DFT results

formula, symmetry, case, method, surface energy [J/m²]
alpha-tungsten trioxide, "P4/ncc, #130", "(100) slab, 13.2 Å film", PBEsol, 0.94